DFT results

Q: What does DFT (PBEsol) give for the point defect V_C (q = 0) (next to 2 Fe) in yttrium iron carbide (Y2FeC2) (C2/m, No. 12) (30 atoms per supercell, pure elements as reference)?
A: The defect formation energy is 1.52 eV.

Task: estimate the DFT-LDA result for the point defect v_Ta (q = 0) in C14 V2Ta (Ta-rich environment, 36 atoms per supercell) (remark: doubtful: it includes the strain energy of another functional's geometry).
Answer: defect formation energy 6.16 eV

Task: estimate the MACE-MPA-0 (machine-learned potential) result for the point defect V_N (q = 0) in scandium titanium nitride (ScTiN) (Pnma, No. 62) (24 atoms per supercell, pure elements as reference).
Answer: defect formation energy 3.75 eV

Q: What does SCAN+rVV10 give for a neutral S interstitial in Cs2Cd2SPo2 (C2/m) (28-atom cell, from the pure elements) (remark: doubtful: it includes the strain energy of another functional's geometry)?
A: The defect formation energy is 0.40 eV.

Task: estimate the DFT (PBEsol) result for the point defect Sc_Al (q = 0) in scandium gallium aluminum nitride (Sc2GaAlN4) (Pm, No. 6) (32 atoms per supercell, pure elements as reference).
Answer: defect formation energy -0.44 eV

Q: What does HSE06 hybrid DFT give for the point defect Pt_Cu (q = 0) in Pt2CuAl6 intermetallic (Immm, No. 71) (36 atoms per supercell, pure elements as reference) (remark: doubtful: it includes the strain energy of another functional's geometry)?
A: The defect formation energy is -2.52 eV.

Q: What does HSE06 hybrid DFT give for the point defect Ir_Ga (q = 0) (11-fold site) in Ir2CoGa4 intermetallic (R-3m, No. 166) (28 atoms per supercell, pure elements as reference) (remark: doubtful: it includes the strain energy of another functional's geometry)?
A: The defect formation energy is 1.42 eV.

Task: estimate the DFT-LDA result for the point defect Sc_i (q = 0) in scandium aluminum germanide (ScAlGe) (P4/nmm, No. 129) (24 atoms per supercell, pure elements as reference) (remark: doubtful: it includes the strain energy of another functional's geometry).
Answer: defect formation energy 3.34 eV

Q: What does r2SCAN meta-GGA give for a neutral Pt vacancy (8-fold site) in Pt3NiAl4 (P4/mmm) (32-atom cell, from the pure elements)?
A: The defect formation energy is 1.35 eV.

Task: estimate the SOGGA result for the point defect Ni_Ga (q = 0) in Ni5GaBi intermetallic (P4/mmm, No. 123) (28 atoms per supercell, pure elements as reference).
Answer: defect formation energy 1.77 eV

Q: What does optPBE-vdW give for the point defect Bi_i (q = 0) in barium bismuth oxide (Ba3Bi4O12) (Im-3, No. 204) (38 atoms per supercell, pure elements as reference) (remark: doubtful: it includes the strain energy of another functional's geometry)?
A: The defect formation energy is -3.16 eV.

Task: estimate the BLYP result for a neutral Ni-on-Si antisite in Mg2Ni3Si (R-3m) (24-atom cell, from the pure elements) (remark: doubtful: it includes the strain energy of another functional's geometry).
Answer: defect formation energy 1.12 eV

Q: What does DFT (PBEsol) give for the point defect V_Ti (q = 0) in zirconium titanium niobium nitride (Zr2TiNbN4) (P4mm, No. 99) (32 atoms per supercell, pure elements as reference) (remark: doubtful)?
A: The defect formation energy is 2.87 eV.

Task: estimate the DFT-LDA result for a neutral Te vacancy (next to 3 Ga and 3 In) in InGeGaTe3 (P3m1) (24-atom cell, from the pure elements) (remark: doubtful: it includes the strain energy of another functional's geometry).
Answer: defect formation energy 1.60 eV

Task: estimate the MACE-MPA-0 (machine-learned potential) result for the point defect V_In (q = 0) (site 4 of 4) in indium gallium aluminum phosphide (In4GaAl3P8) (Pm, No. 6) (32 atoms per supercell, pure elements as reference).
Answer: defect formation energy 2.47 eV

Q: What does r2SCAN meta-GGA give for the point defect V_La (q = 0) in MgLa2Sn9 intermetallic (P4/mmm, No. 123) (24 atoms per supercell, pure elements as reference)?
A: The defect formation energy is 2.88 eV.

Task: estimate the DFT (PBEsol) result for the point defect Mg_Au (q = 0) (next to 6 Au and 8 Mg) in magnesium gold germanide (Mg4Au3Ge) (P4/mmm, No. 123) (32 atoms per supercell, pure elements as reference).
Answer: defect formation energy 1.00 eV

Task: estimate the PET-OMAD-S (machine-learned potential) result for a neutral C vacancy (site 4 of 6) in Hf7TaC6N2 (Cm) (48-atom cell, from the pure elements).
Answer: defect formation energy 1.27 eV

Task: estimate the HSE06 hybrid DFT result for the point defect V_Pd (q = 0) in palladium tin selenide (PdSnSe3) (C2/m, No. 12) (30 atoms per supercell, pure elements as reference) (remark: doubtful: it includes the strain energy of another functional's geometry).
Answer: defect formation energy 2.73 eV

Task: estimate the r2SCAN meta-GGA result for the point defect C_i (q = 0) in lanthanum cobalt carbide (LaCoC) (P42/mmc, No. 131) (24 atoms per supercell, pure elements as reference).
Answer: defect formation energy 0.26 eV

Q: What does PET-OMAD-S (machine-learned potential) give for the point defect Ar_i (q = 0) in titanium aluminum antimonide (Ti10Al3Sb3) (P-62m, No. 189) (32 atoms per supercell, pure elements as reference)?
A: The defect formation energy is 2.68 eV.

Task: estimate the OFR2 result for a neutral Ni-on-As antisite (site 2 of 3) in Ca2Pd3NiAs4 (P-4m2) (30-atom cell, from the pure elements) (remark: doubtful: it includes the strain energy of another functional's geometry).
Answer: defect formation energy 0.80 eV

Q: What does SevenNet-0 (machine-learned potential) give for a neutral O vacancy (next to 2 Cd, 2 Mg and 2 Zn) in Mg6CdZnO8 (Cmmm) (32-atom cell, from the pure elements)?
A: The defect formation energy is 3.95 eV.

Q: What does PET-OMat-S (machine-learned potential) give for a neutral Al vacancy in Ca2LaAlN (P4/mmm) (30-atom cell, from the pure elements)?
A: The defect formation energy is 0.84 eV.